Compound; System; Theory; Remark; Thermochemical onset at 0 K [eV]
the gas-phase dissociative electron attachment e⁻ + MoF2Cl2 → MoF2Cl⁻ + Cl; -; r²SCAN-D4//ωB97X-D3(BJ); not checked against measurements; 1.96
gas-phase dissociative ionization e⁻ + MoCpCl(CO) → MoCp(CO) + Cl⁺ + 2 e⁻; -; r²SCAN-D4//ωB97X-D3(BJ); "not checked against measurements; a ground state's spin is unsure"; 17.67
the gas-phase ion-pair formation e⁻ + CoOBr → CoBr⁺ + O⁻ + e⁻; -; r²SCAN-D4//ωB97X-D3(BJ); "not checked against measurements; an electronic state is unsure"; 11.72
the gas-phase ion-pair formation e⁻ + SiMe3(OCH2CF3) → SiMe2(OCH2CF3)⁺ (rearranged) + CH3⁻ + e⁻; -; PBE0-D3(BJ)//ωB97X-D3(BJ); not checked against measurements; 9.95
gas-phase dissociative ionization e⁻ + BMe2(OCH2CF3) → BMe2 + OCH2CF3⁺ (rearranged) + 2 e⁻; -; r²SCAN-D4//ωB97X-D3(BJ); not checked against measurements; 13.50
the gas-phase dissociative electron attachment e⁻ + Ir(EtCp)(CO)2 → Ir(CO)2⁻ + EtCp; -; ωB97M-V//ωB97X-D3(BJ); "not checked against measurements; far from the other functionals"; 2.42
the gas-phase dissociative ionization e⁻ + SbH2(SiH3) → SbH(SiH3)⁺ (rearranged) + H + 2 e⁻; -; CCSD(T)//ωB97X-D3(BJ); not checked against measurements; 10.89
gas-phase dissociative ionization e⁻ + Rh(acac)(C4H6) → Rh(C4H6) + acac⁺ (rearranged) + 2 e⁻; acac: acetylacetonato, ligand: butadiene; PBE0-D3(BJ)//ωB97X-D3(BJ); not checked against measurements; 12.66
F atom elimination from ZrF(OH) upon gas-phase electron capture to leave the Zr(OH)⁻ anion; -; ωB97M-V//ωB97X-D3(BJ); "not checked against measurements; a ground state's spin is unsure"; 6.14
gas-phase dissociative electron attachment e⁻ + Hf(MeCp)Me → HfMe + MeCp⁻; -; PBE0-D3(BJ)//ωB97X-D3(BJ); not checked against measurements; 2.77
dissociative electron attachment to gas-phase InCl2I yielding Cl⁻ and InClI; -; B2GP-PLYP-D3(BJ)//ωB97X-D3(BJ); not checked against measurements; 0.04
electron-induced loss of a singly charged oxygen cation from gas-phase TaO(OH)3 leaving neutral Ta(OH)3 and 2 free electrons; -; B2GP-PLYP-D3(BJ)//ωB97X-D3(BJ); not checked against measurements; 21.81
gas-phase dissociative ionization e⁻ + CrO2H(OiPr) → CrO2H⁺ (rearranged) + OiPr + 2 e⁻; -; r²SCAN-D4//ωB97X-D3(BJ); "not checked against measurements; the double hybrid and the other functionals disagree"; 11.66
ion-pair production in the gas phase (e + SnClI3 → SnClI2⁺ + I⁻ + e); -; PBE0-D3(BJ)//ωB97X-D3(BJ); not checked against measurements; 7.31
the gas-phase ion-pair formation e⁻ + SiMe2(OiPr) → SiMe2⁻ + OiPr⁺ (rearranged) + e⁻; -; r²SCAN-D4//ωB97X-D3(BJ); not checked against measurements; 8.96
gas-phase dissociative electron attachment e⁻ + Ru(MeCp)H → RuH⁻ + MeCp; -; r²SCAN-D4//ωB97X-D3(BJ); not checked against measurements; 2.94